Simulation summary

| compound | space group | theory | isomer shift δ(¹¹⁹Sn) [mm/s] |
|---|---|---|---|
| SnAlF₅ | Imma | r2SCAN+rVV10, calibrated | 1.83 |
| SnEu₂Cl₆ | I4/mmm | r2SCAN+rVV10, calibrated | 4.38 |
| Cs2Pb2Sn2O7 | P-3m1 | r2SCAN+rVV10, calibrated | 0.49 |
| SnBeF₄ | C2/c | r2SCAN+rVV10, calibrated | 1.85 |
| Gd2SnS4 | I-42d | r2SCAN+rVV10, calibrated | 4.07 |
| Sn3OsWO4 | R3m | r2SCAN+rVV10, calibrated | 2.61 |
| SnCs₂H₂F₄ | I4/mmm | r2SCAN+rVV10, calibrated | 0.76 |